Simulation summary

[DFT (r2SCAN)] TiCo2B4 (Immm), (101) surface, ending in half a plane of Ti over B: directionally averaged tensile surface stress = 0.7 N/m